Crystal, Case, Functional, Remark, Result
"alpha-cristobalite SiO2 (101) surface, single silanol coverage 4.9 /nm²", "reaction O-GaEt2* + H2O → O-GaEt(OH)* + C2H6 (co-reactant's ligand exchange; following O-H* + GaEt3 → O-GaEt2* + C2H6; the grafted Ga is bonded to one O and one OH of the surface), 1.63 nm² cell", transition-state theory on rev-vdW-DF2//r2SCAN+rVV10, r2SCAN+rVV10 missed its lab check on barriers, "log10 of the rate constant of crossing the barrier in s⁻¹ (from the adsorbed state, 300 °C) 3.3; log10 of the rate constant of crossing the barrier in s⁻¹ (from the adsorbed state, 400 °C) 4.6"
otherwise H-terminated Si(001)-(2×1), "reaction SiH2Cl* → SiH* + HCl(g) (elimination from an adsorbed fragment; the group's Cl leaves with one of its own H atoms) at the two atoms of one dimer (Ge-SiH2Cl and Ge-H), 2.36 nm² cell", transition-state theory on ωB97M-V//r2SCAN+rVV10, not checked against measurements, "log10 of the rate constant of crossing the barrier in s⁻¹ (from the start of the path, 400 °C) -9.5; log10 of the rate constant of crossing the barrier in s⁻¹ (from the start of the path, 600 °C) -4.2; log10 of the rate constant of crossing the barrier in s⁻¹ (from the start of the path, 800 °C) -0.8; log10 of the rate constant of crossing the barrier in s⁻¹ (from the start of the path, 1000 °C) 1.5"
Si(100)-(2×1):Cl with one Cl on each dimer atom, "etch step (*Ge)2SiCl2 → the surface without it + SiCl2(g) (SiCl2 leaving; once the site has reacted with 1 Cl2; Ge in place of two of the site's Si neighbours), 1.18 nm² cell", transition-state theory on rev-vdW-DF2//r2SCAN+rVV10, r2SCAN+rVV10 missed its lab check on barriers; a lower path may exist; includes the strain of a crowded layer, log10 of the rate constant of crossing the barrier in s⁻¹ (25 °C) 2.4; log10 of the rate constant of crossing the barrier in s⁻¹ (250 °C) 7.5; log10 of the rate constant of crossing the barrier in s⁻¹ (600 °C) 10.2